Simulation summary

formula  space group  case  functional  remark  result
ordered Hg₀.₂Zn₀.₈Te  I4̄  Ga_Hg, on 1 of 4 sublattice sites  PET-MAD-S 1.6 (machine-learned potential)  -  ΔE_sub -0.25 eV
Zr₂NbC₃  Immm  -  GGA-PBEsol  doubtful: it includes the strain energy of another functional's geometry  mixing enthalpy with respect to Fm3̄m ZrC and Fm3̄m NbC -13.95 meV per atom
Li₃GaAl₂O₆  C2/m  -  PBE0@PBE  -  calculated minimum direct band gap 7.949 eV
WCu  Cmme  (001) surface, 8.0 Å film  DFT-LDA  doubtful  density of states at the Fermi level 0.755 states/eV per atom